Computed values

PET-MAD-S 1.6 (machine-learned potential) run on orthorhombic LaGaO₃ in #62, applied [001]–[010] shear of +3% finished: ΔE vs. the undeformed cell = 3.204 meV per atom, shearing stress (τ) = 2.879 GPa
GAM run on D022 VPd₃ in #139, applied [100]–[001] shear of +1.5% (remark: doubtful) finished: ΔE vs. the undeformed cell = 1.188 meV per atom, shearing stress (τ) = 1.602 GPa
SevenNet-0 (machine-learned potential) run on hexagonal Ba1 Cd1 O1 Se1 in #186, +1.5% biaxial strain parallel to (0001), zero out-of-plane strain finished: ΔE vs. the undeformed cell = 4.232 meV per atom, avg. in-plane stress (+ = tension) = 1.653 GPa
GFN1-xTB (tight binding) run on rock-salt PbTe in #225, uniaxially strained by +2.25% along [110], zero transverse strain finished: ΔE vs. the undeformed cell = 7.821 meV per atom, σ_uniaxial (tensile > 0) = 3.609 GPa
DFT (PBEsol) run on RhAsSe in P213, +1.5% biaxial strain in the (111) plane finished: ΔE vs. the undeformed cell = 6.242 meV per atom, avg. in-plane stress (+ = tension) = 3.763 GPa
PET-MAD-S 1.6+D3(BJ) (machine-learned potential) run on Mg2Cd2SSe3 in P3m1, +2% biaxial strain in the (11-20) plane finished: ΔE vs. the undeformed cell = 5.108 meV per atom, avg. in-plane stress (+ = tension) = 1.538 GPa
SevenNet-l3i5 (machine-learned potential) run on rhombohedral Ge1 O6 Sc2 Zn1 in #146, applied [112̄0]–[11̄00] shear of +3.6% finished: ΔE vs. the undeformed cell = 3.741 meV per atom, shearing stress (τ) = 2.877 GPa
GFN1-xTB (tight binding) run on skippenite (Bi2Se2Te) in R-3m, +3.6% shear strain between [1-100] and [11-20] finished: ΔE vs. the undeformed cell = 2.060 meV per atom, shearing stress (τ) = 0.681 GPa
SevenNet-0+D3(BJ) (machine-learned potential) run on 3R-MoS₂, [112̄0] axis strained uniaxially by +1.5% finished: ΔE vs. the undeformed cell = 1.756 meV per atom, σ_uniaxial (tensile > 0) = 2.173 GPa
rigid-ion Morse (force field) run on SiGeO4 in P1, +1% biaxial strain in the (100) plane (remark: doubtful) finished: ΔE vs. the undeformed cell = 1.181 meV per atom, avg. in-plane stress (+ = tension) = 1.428 GPa
r2SCAN meta-GGA run on Mg3ZnSi2O8 in Cm, +3% uniaxial strain along [001], other dimensions held finished: ΔE vs. the undeformed cell = 8.433 meV per atom, σ_uniaxial (tensile > 0) = 9.897 GPa
DFT (PBEsol) run on rhombohedral Al1 Mg2 Zn3 in #166, (0001) in-plane biaxial strain of -1.6% (remark: doubtful) finished: ΔE vs. the undeformed cell = 3.006 meV per atom